| crystal | symmetry | functional | result |
|---|---|---|---|
| C₁₈H₁₀N₂S₂ | Pmn2₁ | r2SCAN+rVV10 | electrons per atom (filled shells, S 3p) 3.9; band centre from the valence band top (filled shells, S 3p) -3.48 eV |
| Ge₃La₂Zn₆ | P6̄2m | r2SCAN | electrons per atom (filled shells, La 5d) 2.6; band centre from the Fermi level (filled shells, La 5d) -2.92 eV; electrons per atom (filled shells, La 4f) 0.2; band centre from the Fermi level (filled shells, La 4f) -2.02 eV; electrons per atom (filled shells, Zn 3d) 10; band centre from the Fermi level (filled shells, Zn 3d) -8.02 eV |
| CoIrY | Imma | r2SCAN | width of hyperbolic range 0.00 eV; mean interband ε2 from 800 to 2500 nm 42 |
| In₃NaS₅ | Pbam | r2SCAN + spin-orbit coupling | valence spin splitting 0.00 meV; valence spin splitting coefficient α 0.00 eV Å; conduction spin splitting 0.00 meV; conduction spin splitting coefficient α 0.00 eV Å |
| MnO₆RhV | P3̄1c | r2SCAN+U shifted to the HSE06 gap | calculated onset above band gap 0.10 eV; onset of direct absorption at 10 per μm 1.91 eV; direct absorption at 589 nm 37 per μm; efficiency of an ideal solar cell 0.5 μm thick by direct absorption 25.8 % |
| Ag₂LaO₆Te | P2₁/c | r2SCAN | field gradient Vzz (Ag) -2.41 ×10²¹ V/m²; field gradient's asymmetry (Ag) 0.87; field gradient Vzz (La) 16.9 ×10²¹ V/m²; field gradient's asymmetry (La) 0.98; quadrupole coupling size (La) 84.4 MHz; highest NQR line (La) 16.2 MHz |
| V2NiPd3 | Pmm2 | r2SCAN | states at the Fermi level per eV per atom of its element (V 3d) 0.95; states at the Fermi level per eV per atom of its element (Ni 3d) 0.57; states at the Fermi level per eV per atom of its element (Pd 4d) 0.23 |
| HNpPPt | P3m1 | r2SCAN | states at Fermi level with spin-orbit coupling 0.36 per eV per atom |
| Cl₅FOsRb₂ | I4mm | HSE06 | calculated band gap 1.8 eV |
| Mg2In3Sn3 | Pmmm | r2SCAN | mean Bader charge (Mg) 1.45 e; mean Bader charge (In) -0.22 e; mean Bader charge (Sn) -0.75 e |
| FeTi₅Zn₄ | P4/mmm | r2SCAN | colour CIELAB (L*) 78; colour CIELAB (a*) 0.00; colour CIELAB (b*) 4; colour CIELAB (C*) 4 |
| AuO₃Y | Pbcm | r2SCAN | energy above hull 0.0 meV/atom; cohesive energy 5.29 eV/atom; density 8.29 g/cm³; formation energy with spin-orbit coupling -2.099 eV/atom |
| Ga₃Sc | R3̄m | r2SCAN | nearest neighbours (Ga–Ga) 2.72 Å; nearest neighbours (Sc–Ga) 2.86 Å |
| BrHgI | Cmc2₁ | r2SCAN+rVV10 | bulk over shear modulus 2.09; longitudinal sound speed 1.73 km/s; transverse sound speed 0.93 km/s; mean sound speed 1.04 km/s; Debye temperature 94 K; minimum lattice thermal conductivity 0.18 W/(m K) |
| AlBaMgZn₂ | I4̄m2 | r2SCAN | colour CIELAB (L*) 81; colour CIELAB (a*) -2; colour CIELAB (b*) 1; colour CIELAB (C*) 2 |
| Fe₄TiW | F4̄3m | r2SCAN | states at the Fermi level per eV per atom of its element (Ti 3d) 1.35; states at the Fermi level per eV per atom of its element (W 5d) 2.13; states at the Fermi level per eV per atom of its element (Fe 3d) 0.66 |
| Ni₂RhTe₆ | P3̄1m | r2SCAN+rVV10 | volume 23 Å³ per atom |
| GaPd₄SnZn₂ | P4/mmm | r2SCAN | width of hyperbolic range 0.00 eV; mean interband ε2 from 800 to 2500 nm 9.6 |
| Mg6Pd16Si7 | Fm-3m | r2SCAN | unscreened plasma energy of free electrons 3.06 eV; lowest plasmon 17.65 eV; plasmonic quality −ε1/ε2 at 633 nm 0.64; sunlight absorbed by an opaque piece 35 %; daylight through a 10 nm film 33 %; mean interband ε2 from 800 to 2500 nm 51 |
| Ba₄Mn₃O₁₂Y | R3̄m | HSE06 | calculated band gap 0.2 eV |
| C16H15F3N2S | P-1 | r2SCAN+rVV10 shifted to the HSE06 gap | refractive index at 589 nm (at 15° from b) 1.62; refractive index at 589 nm (at 34° from a) 1.85; refractive index at 589 nm (at 43° from c) 1.99 |
| Rb2AgICl4 | C2/c | r2SCAN+rVV10 | field gradient Vzz (Ag) -17.4 ×10²¹ V/m²; field gradient's asymmetry (Ag) 0.08; field gradient Vzz (I) 191 ×10²¹ V/m²; field gradient's asymmetry (I) 0.02; quadrupole coupling size (I) 3174 MHz; highest NQR line (I) 952 MHz |
| Nd₁₀S₁₉ | P4₂/n | r2SCAN | mean electron mass 0.40 electron masses |
| Co₄Zn₃ | I4/mmm | r2SCAN | interband ε2 (0.5 eV) 53; interband ε2 (0.75 eV) 38; interband ε2 (1 eV) 26; interband ε2 (1.25 eV) 25; interband ε2 (1.5 eV) 26; interband ε2 (2 eV) 22 |